First-principles data

Crystal  Case  Method  Remark  Result
S substituting for Al at the coincidence interface of Al-terminated θ-CuAl2(001) with Ti(0001)  most stable site, one solute atom per 1.08 nm², matched at 3:15 surface cells, rotated by 15°, Ti strained by 0.1% and -3.6%  DFT-r2SCAN  an idealized interface, with no sites tried inside the Ti; the partner has distorted; a lower, rearranged form isn't counted; the host has moments that may be an artifact; the interface was relaxed in a higher electronic state  nearest Ti neighbor distance of the S solute 2.32 Å; nearest Al neighbor distance of the S solute 2.89 Å; nearest Cu neighbor distance of the S solute 3.19 Å; Voronoi atomic volume of segregated S 15.8 Å^3
C54 TiSi2 with S substituted on Si sites at the (011) twin boundary  most stable site, one solute atom per 1.13 nm², with a the shortest axis and c the longest  DFT-r2SCAN  -  nearest Ti neighbor distance of the S solute 2.46 Å; nearest Si neighbor distance of the S solute 2.60 Å; Bader partial charge of the S impurity atom -1.16 e; Voronoi atomic volume of segregated S 14.8 Å^3